Calculated properties

Crystal  Space group  Case  Method  Mean relative phonon linewidth at 300 K (BTE, machine-learning potential, one element's mass changed) [%]
KCuCdTe2  Pnma  temperature: 300, mass of: K, mass: 204.4  Boltzmann equation in PET-MAD, on a structure that the potential relaxed and DFT didn't, with K's mass set to 204.4  19.2